La2Pd2PSbO2 [P4mm] | PBEsol | crystallographic density Dx 7.527 g/cc | average distance from each atom to its closest neighbor 2.409 angstrom | a-axis lattice constant 4.197 angstrom | cell parameter along the c axis 8.456 angstrom | average Sb-site bond length (4 nearest neighbors) 2.639 angstrom
Cd7S2Te5 [R3m] | r2SCAN | crystallographic density Dx 5.474 g/cc | average distance from each atom to its closest neighbor 2.710 angstrom | a-axis lattice constant 4.499 angstrom | cell parameter along the c axis 77.28 angstrom | average Cd-site bond length (4 nearest neighbors) 2.761 angstrom
BeHgMg2Se4 [R3m] | r2SCAN | crystallographic density Dx 4.827 g/cc | average distance from each atom to its closest neighbor 2.459 angstrom | a-axis lattice constant 4.086 angstrom | cell parameter along the c axis 40.98 angstrom | mean distance between the Se site and its first-shell neighbors 2.525 angstrom
potassium tantalate [Pm-3m], uniaxial [110] strain of +1.5% | r2SCAN | crystallographic density Dx 6.926 g/cc | average distance from each atom to its closest neighbor 2.162 angstrom | shortest O nearest-neighbour distance 1.995 angstrom | longest O–X distance (X = first-shell neighbor) 2.007 angstrom | mean transverse strain ε_trans -0.381 %; vs lab value: unstrained KTaO3 (cubic perovskite, Pm-3m): density = 7.012 g/cm³
In3GaAs3Sb [Pmm2] | r2SCAN | crystallographic density Dx 5.537 g/cc | average distance from each atom to its closest neighbor 2.591 angstrom | a-axis lattice constant 4.314 angstrom | unit-cell edge length b 8.677 angstrom | cell parameter along the c axis 6.094 angstrom | average As-site bond length (4 nearest neighbors) 2.607 angstrom
ScZrAl4 [F-43m] | r2SCAN | crystallographic density Dx 3.809 g/cc | average distance from each atom to its closest neighbor 2.812 angstrom | a-axis lattice constant 7.523 angstrom | average Al-site bond length (6 nearest neighbors) 2.660 angstrom
Cd2Pb2SSe2Te [Amm2] | PBEsol | crystallographic density Dx 5.971 g/cc | average distance from each atom to its closest neighbor 2.705 angstrom | a-axis lattice constant 4.453 angstrom | unit-cell edge length b 9.332 angstrom | cell parameter along the c axis 12.81 angstrom | average Pb-site bond length (4 nearest neighbors) 2.939 angstrom
VIrRh [P63/mmc] | r2SCAN | crystallographic density Dx 14.02 g/cc | average distance from each atom to its closest neighbor 2.511 angstrom | a-axis lattice constant 4.213 angstrom | cell parameter along the c axis 5.334 angstrom | average Rh-site bond length (11 nearest neighbors) 2.661 angstrom
TaVNb2W2C6 [Amm2] | r2SCAN | crystallographic density Dx 11.20 g/cc | average distance from each atom to its closest neighbor 2.164 angstrom | a-axis lattice constant 4.393 angstrom | unit-cell edge length b 4.394 angstrom | cell parameter along the c axis 13.17 angstrom | average distance from Ta to its 6 nearest neighbors 2.197 angstrom
tungsten phosphide [I4_1md] | r2SCAN | crystallographic density Dx 12.32 g/cc | average distance from each atom to its closest neighbor 2.455 angstrom | a-axis lattice constant 3.220 angstrom | cell parameter along the c axis 11.17 angstrom | d_min(W–any atom) 2.455 angstrom; vs lab value: WP (MnP-type, Pnma): density = 12.3 g/cm³
YCo4Ga [F-43m], -3% uniaxial strain along [001] | r2SCAN | crystallographic density Dx 7.779 g/cc | average distance from each atom to its closest neighbor 2.564 angstrom | shortest Co nearest-neighbour distance 2.436 angstrom | longest Co–X distance (X = first-shell neighbor) 2.518 angstrom | mean transverse strain ε_trans 1.638 %
Cd5SSe4 [I-4] | HSE06 | crystallographic density Dx 5.349 g/cc | average distance from each atom to its closest neighbor 2.607 angstrom | a-axis lattice constant 9.630 angstrom | cell parameter along the c axis 6.092 angstrom | average distance from Se to its 4 nearest neighbors 2.658 angstrom